bare Ir(111), ordered monolayer of the carboxylic acid C12H25NO2 (R-COOH → RCOO* + ½ H2, R = 11-aminoundecyl), 5.24 molecules per nm², 1 per cell; BEEF-vdW on rev-vdW-DF2 geometries (remark: not checked against measurements); work function Φ of the uncoated substrate 5.72 eV
amorphous-phase InGaZnO4, O atom (bonded to 3 In; to 3 In and 1 Zn without the defect; 2.94 Å from the defect) at an O vacancy with one H 2.7 Å away (charge -1; as H on metal; the missing O was bonded to 1 In and 2 Zn; the metals nearest to the vacant site are Zn at 1.2 Å, Zn at 1.8 Å, In at 2.3 Å, Ga at 2.9 Å and Ga at 2.9 Å); r2SCAN (remark: such values missed their lab check; a learned potential made the glass; metals trap two of the electrons, and in HSE06 such forms are almost never as stable as charge +1); ¹⁷O QCC (C_Q) 5.05 MHz; EFG asymmetry parameter η 0.69
RhSi (#62), Co diffusion by exchange with a vacancy, on Rh's site, paired with a vacancy of Rh, axes b < a < c; optB86b-vdW on r2SCAN geometries (remark: not checked against measurements); Eb(solute–vacancy), with Eb > 0 for attraction 0.05 eV
Si(110) with H termination away from the reaction site, reaction CH3* + H* → CH4(g) (recombinative desorption) at two top atoms that face each other across a trough (Ge-CH3 and Ge-H), 1.25 nm² cell; rev-vdW-DF2//r2SCAN+rVV10 (remark: r2SCAN+rVV10 missed its lab check on barriers; a state with two lone dangling bonds may have a lower, spin-polarized form); energy barrier measured from the start of the path 2.17 eV; reverse barrier from the adsorbed products 1.04 eV
thermal ALD of Ni2Al3 on Al-terminated Ni2Al3(10-11) from Ni(iPr-amd)2, then AlI3, then H2, doses: 10 Pa for 2 s then 100 Pa for 10 s then 100 Pa for 10 s, with 5 s purges, iPr-amd: N,N'-diisopropylacetamidinate; a mean-field microkinetic model on RPBE//rev-vdW-DF2 (worse than guessing on published processes) (remark: this model missed its lab check; the precursor already loosens a ligand as it lands; the model has no sink for the precursor's carbon, so any that stays limits growth; saturation is unsure, as dense layers rebuild the surface; no growth of Ni2Al3; that may be false, as this functional puts deposition too far uphill; not yet steady); net Al GPC at 400 °C -0.0093 atoms/nm²; net Ni GPC at 400 °C -0.0058 atoms/nm²
ordered Hf0.5Zr0.5O2 (#7), substitutional La on the Hf site paired with substitutional Y on the Zr site, polar orthorhombic phase, Hf and Zr in alternate (001) planes, charge -1, spin 1/2, about C1 symmetry, nucleus: La with 8 O at 2.22 to 3.07 Å, part of the defect, 4.71 Å from the atom with the most spin; HSE06 (remark: this charge is never the stable one; the defect's images may have set the spin's place); spin density integrated over the atom's Voronoi cell 0.009 electrons; PAW-sphere s spin population of the atom 0.001 electrons; p-projected spin magnetization within the atom's PAW sphere 0.007 electrons; integrated d spin density inside the atomic PAW sphere -0.001 electrons; f-orbital spin population in the atom's PAW sphere 0.002 electrons
wz-AlN:Be,Si with 16.7% Be and 16.7% Si as percentages of all cation sites, stress-free, one quasi-random Al32Be8Si8N48 cell, lowest unconstrained path found for polarization reversal in 48 formula units; HSE06 on r2SCAN+rVV10 geometries; calculated VBM–CBM gap (at the transition state) 4.85 eV
stibnite Sb2S3, substitutional Sn on the S site, on the 4c site with 3 Sb neighbours at a mean 2.75 Å; HSE06 (remark: a further charge may be stable); lowest thermodynamically stable charge state -2 e
amorphous Ga-Zn mixed oxide with a molar Ga-to-Zn ratio of 5:1, O atom (bonded to 3 Ga and 1 Zn at 1.94 to 2.07 Å), defect-free, quenched sample 6; HSE06 on r2SCAN geometries (remark: such values missed their lab check; a learned potential made the glass); ¹⁷O QCC (C_Q) -3.35 MHz
substitutional Hf impurity at a lattice site 2.5 Å beneath the (111) surface of Mo; r2SCAN+rVV10 on rescaled rev-vdW-DF2 geometries (remark: the same calculation in rev-vdW-DF2 missed its lab check on pure metals); formation energy of substitutional Hf on the Mo site (referenced to the elemental solids) -0.03 eV; energy of segregation from the corresponding site 5.2 Å deep to this site (negative if favorable) 0.09 eV
α-quartz GeO2 (P3121), Au on Ge's site; HSE06 (remark: not converged with the cell's size; spin-orbit coupling matters here, and is left out; less sure for a partly filled d or f shell; the host's gap may be too narrow); E(+3/+2) - E_VBM 0.92 eV; E_CBM - E(+3/+2) 4.66 eV
amorphous Zn2SiO4, reaction Si-O + CH3OH → Si-OCH3 + H-O of one molecule with one Si-O bond, at one 1.58 Å bond picked for a low transition state, with the attacked Si bonded to 4 O, and the leaving O to 1 Si and 1 Zn at an angle of 136° to the bond, in the product; r2SCAN+rVV10 (remark: a learned potential made the glass; other bonds change too; the attacked bond doesn't fully break); net atomic charge on the attacked Si (Bader) 3.25 e; leaving O Bader charge -1.39 e; net Bader charge on the reacting molecule's O -1.34 e; QTAIM charge of the transferred H atom 0.63 e
near-interface O_i at the GaN(0001)/Al2O3 interface, 3.2 Å into the GaN from interface 1, the Ga face, (0001), of GaN against Al2O3, bonded to 4 Ga at charge +2, bonded to 2 Ga + 1 N at charge 0; HISS (remark: one site in one model; a metastable level in HSE06; includes a wider rearrangement of the stack; the defect moves or rebonds away from this site; the same calculation in HSE06 missed its lab check); thermodynamic charge-state transition energy (+2/+1) from the valence band top of GaN 1.66 eV; thermodynamic charge-state transition energy (+1/0) from the valence band top of GaN 1.47 eV
the gas-phase reaction Mo(MeCp)(CO)(NO) + SiH3NHSiH3 → MoH(N(SiH3)2)(MeCp)(CO)(NO), second reactant: a molecular model of an imide bridge; surface modeled: silicon nitride; transition-state theory with Eckart tunneling on ωB97M-V//ωB97X-D3(BJ) (remark: not checked against measurements; overstated, as the saddle lies below the reactants; the pair may be trapped as a complex); log10 of the per-collision reaction probability at 100 °C in the high-pressure limit -4.5; log10 of the per-collision reaction probability at 200 °C in the high-pressure limit -5.0; log10 of the per-collision reaction probability at 300 °C in the high-pressure limit -5.3; log10 of the per-collision reaction probability at 400 °C in the high-pressure limit -5.4
4H-SiC (#186), substitutional Ru on the Si site, 4H polytype, hexagonal (h) Si site, charge +1, 1 unpaired electron, no free-carrier scattering, 1e20 defects/cm³, averaged over directions; r2SCAN + T-matrix and Boltzmann transport (remark: this method missed its lab check on dopants that give free carriers; the defect's scattering is probably a little low; leaves out scattering by the defect's spin or reorientation; rough, as its electronic state depends on the k-points; sensitive to a small gap between the defect's levels); κ_lat at 300 K with the defect modeled as a pure force-constant perturbation 291 W/(m K)
the gas-phase abstraction Cu(dmap)2 + CH3 → Cu(CH3N(CH3)CHCH(CH3)O)(dmap) + CH4, dmap: 1-dimethylamino-2-propoxide; PW6B95-D3(BJ)//ωB97X-D3(BJ) (remark: the same calculation in ωB97M-V missed its lab check on transition metals' reaction enthalpies); H(products) − H(reactants) at 298 K -97.2 kJ/mol
hydroxylated monoclinic HfO2(-111), with 2.3 terminal OH and 2.3 bridging OH per nm², Cl atom (bonded to Si, and to Hf of the surface; Cl-Si 2.30 Å, Cl-surface Hf 2.69 Å) of intact adsorbed SiMeCl3, coverage 0.76 per nm²; HSE06 ΔSCF on r2SCAN+rVV10 geometries (remark: not checked against measurements; at best metastable, as a reacted form is lower); core-level Cl 2p3/2 binding-energy shift (relative to Cl bonded to Si in gaseous SiMeCl3) -2.26 eV
AlH3Cl* + Cu* → AlH2Cl* + CuH* step on Al/Cu-terminated η2-phase CuAl(001) in the b < c < a axis setting; r2SCAN+rVV10//rev-vdW-DF2 (remark: the same calculation in rev-vdW-DF2 missed its lab check; no saddle was found on the path); Ea along the proposed path (from separately adsorbed reactants) 0.30 eV
amorphous Ga-Zn mixed oxide with a molar Ga-to-Zn ratio of 2:1, O atom (bonded to 2 Ga and 1 Zn; 3.17 Å from the defect) at an O vacancy (charge 0; the missing O was bonded to 2 Ga and 1 Zn; nearest metals Ga at 1.4 Å, Ga at 1.7 Å, Zn at 2.3 Å, Ga at 3.1 Å and Ga at 3.1 Å); LAK on r2SCAN geometries (remark: such values missed their lab check; a learned potential made the glass); ¹⁷O QCC (C_Q) 4.63 MHz
amorphous Ga-Zn oxide (Ga:Zn = 1:1), O atom (bonded to 1 Ga and 2 Zn; 3.62 Å from the defect) at interstitial H (charge -1; as a hydroxyl; nearest metals Zn at 2.4 Å, Zn at 2.5 Å, Ga at 2.6 Å, Ga at 2.8 Å and Zn at 3.0 Å); r2SCAN (remark: such values missed their lab check; a learned potential made the glass; metals trap two of the electrons; includes a lasting rearrangement of the glass; the sign means little, as η is near 1); ¹⁷O QCC (C_Q) 4.82 MHz; EFG asymmetry parameter η 0.92
wurtzite GaN (P63mc), interstitial Ru, charge +1, spin 1/2, about Cs symmetry, nucleus: Ga with 4 N at 1.83 to 2.08 Å and 1 Ru at 2.28 Å, 2.28 Å from the atom with the most spin; HSE06 (remark: this charge is never the stable one; the isotropic part lacks core polarization); isotropic hyperfine parameter a(⁶⁹Ga) -41.3 MHz; ⁶⁹Ga anisotropic hyperfine parameter b (A∥ = a + 2b) 0.97 MHz
GaAs, antisite As on the Ga sublattice paired with a Ga vacancy defect, net spin 1 μB at charge 0 and 0 μB at charge -1; r2SCAN (remark: depends on the cell's size; such energies were too low in their lab check); vertical emission energy for radiative electron capture at charge state 0 0.67 eV; E_opt (vertical), electron photoionization to the conduction band from charge -1 0.83 eV; photon energy of vertical emission on hole capture at charge -1, if radiative 0.12 eV; E_abs for hole photoemission to the valence band from q = 0 (vertical) 0.29 eV
OsAl (#221), I in an interstitial position, I takes a site of Al and pushes that atom out, under 1 bar of I2, if no compound forms; r2SCAN+rVV10 on rescaled r2SCAN geometries (remark: not checked against measurements; the lowest interstitial has a host atom off its site, which may take a high barrier to reach; the small cell strains the interstitial, raising its energy); common logarithm of the equilibrium I-to-host atom ratio in solid solution at 100 °C -142.5; common logarithm of the equilibrium I-to-host atom ratio in solid solution at 400 °C -81.0; common logarithm of the equilibrium I-to-host atom ratio in solid solution at 800 °C -52.4
breaking of the Si-O bond of Si(OH)3-OH with H3PO4 as the aqueous etchant, 6 further explicit waters, etchant at 1 mol/L, associative path; ωB97M-V/C-PCM//B3LYP-D4 (remark: this method missed its lab check); Gibbs free energy of activation ΔG‡ at 25 °C for the greatest climb from the reactants or any previously reached minimum 71.3 kJ/mol; log₁₀(k_TST/s⁻¹) per bond (25 °C, [etchant] = 1 M) 0.3
bare In0.5Ga0.5As(110) surface, recoil ejection of Ga from the surface, kick along the outward normal to the Ga atom, which has 3 Ga-As bonds to the surface and lies 0.84 Å below the highest atom, 1.46 nm² cell at 0 K, one trajectory after a recoil of 6.373 eV; r2SCAN molecular dynamics; force on Ga at 13.94 fs (positive back toward the surface) 2.14 eV/Å; force on Ga at 25.76 fs (positive back toward the surface) 2.43 eV/Å; force on Ga at 41.8 fs (positive back toward the surface) 1.22 eV/Å; force on Ga at 59.58 fs (positive back toward the surface) 0.61 eV/Å; force on Ga at 75.15 fs (positive back toward the surface) 0.83 eV/Å; force on Ga at 95.26 fs (positive back toward the surface) 1.02 eV/Å
SiH3SiH2 adsorbed on the Si/Ti termination of Ti5Si3(0001); rev-vdW-DF2 (remark: the program warned about an electronic state); net QTAIM charge on the adsorbate -0.76 e; adsorption-induced work function shift Δφ for a surface area of 1.44 nm² per adsorbate -0.14 eV; highest harmonic wavenumber of the adsorbate 2169 cm-1
gas-phase dissociative electron attachment e⁻ + Co(CO)2(NO)(NMe3) → Co(CO)2(NMe3) + NO⁻; PBE0-D3(BJ)//ωB97X-D3(BJ) (remark: not checked against measurements); thermodynamic threshold (T = 0 K) 1.82 eV
O vacancy with 2 N in place of 2 O beside it near the interface of orthorhombic Hf0.5Zr0.5O2(100) on amorphous Al2O3, 0.0 Å into the amorphous Al2O3 from interface 1; HSE06 (remark: one site in one model); net spin moment, q = +1 1 μ_B; highest Hirshfeld atomic spin density, on N, q = +1 0.73 μ_B
amorphous In-Ga mixed oxide with a molar In-to-Ga ratio of 2:1, O atom (of a hydroxyl; neighbours In at 2.13 Å (which has 6 O), In at 2.29 Å (6 O), In at 2.31 Å (5 O); H at 0.989 Å; 0.99 Å from the defect) at interstitial H (charge +1; as a hydroxyl; nearest metals In at 2.3 Å, In at 2.6 Å, In at 2.7 Å, In at 2.7 Å and Ga at 3.0 Å), 1 eV broadening, energy scale calibrated to ZnO's measured peak; LAK with a full core hole on r2SCAN geometries (remark: such values missed their lab check; a learned potential made the glass); O K-edge absorption onset at a cross section of 0.25 Mb 533.39 eV; spectral centroid Ec of the oxygen K-edge absorption in the range 528 to 548 eV 539.68 eV; X-ray absorption peak energy Ep (O K edge, 1st of 3 peaks) 536.5 eV; O K-edge XAS peak position (peak 2 of 3) 539.9 eV; energy of the 3rd of 3 peaks in the O K-edge XAS spectrum 546.2 eV
cation-anion co-doped HfO2 (Gd on 6.25% of metal sites, F on 3.12% of anion sites) in the antipolar orthorhombic Pbca phase, stress-free, one quasi-random Hf30Gd2O62F2 cell; PBEsol (remark: not checked against measurements); relative energy with respect to the ferroelectric Pca2_1 phase -13.3 meV per formula unit
the reaction Zn(C2H5)2* + WO2Cl2* → Zn(C2H5)2Cl* + WO2Cl* on W(110); harmonic transition-state theory on r2SCAN+rVV10//rev-vdW-DF2 (remark: the same calculation in rev-vdW-DF2 missed its lab check on barriers; a pose with a barely broken bond is lower; the path's real top is probably higher; only an estimate, as no saddle converged); log10 of the forward rate constant in s⁻¹ at 200 °C, per site at unit coverages -5.4; log10 of the forward rate constant in s⁻¹ at 300 °C, per site at unit coverages -2.2; log10 of the forward rate constant in s⁻¹ at 400 °C, per site at unit coverages 0.1
Si–O bond cleavage in SiF3-OSi(OH)3 (a cluster model of SiO2) by HF2⁻ in aqueous solution, 4 further explicit waters, etchant at 1 mol/L, associative path; PBE0-D3(BJ)/SMD//B3LYP-D4 (remark: this method missed its lab check); reactant-complex free energy at 25 °C, referenced to the free reactants 2.2 kJ/mol; Gibbs energy change from the separated reactants to the first intermediate (adduct) at 25 °C -35.5 kJ/mol; ΔG‡ of TS2 (Si–F bond making with H transfer, 25 °C) measured from the separated reactants -7.5 kJ/mol; relative free energy at 25 °C of the adduct formed as the second intermediate, with the sum of the isolated reactants set to zero -26.9 kJ/mol; ΔG(INT3, adduct) vs. separated reactants at 25 °C -40.8 kJ/mol; G_rel of the 4th TS (Si–O bond-breaking step, 25 °C, separated reactants as reference) -23.0 kJ/mol